Calculated properties

We ran DFT (PBEsol) on interstitial F at the Σ3 (111)[1-10] symmetric tilt grain boundary in CsCl-type NiAl (one solute atom per 0.57 nm²) (remark: not checked against measurements) and found that its segregation energy from an interstitial site in bulk NiAl (negative if bound) (most stable site) is -1.48 eV.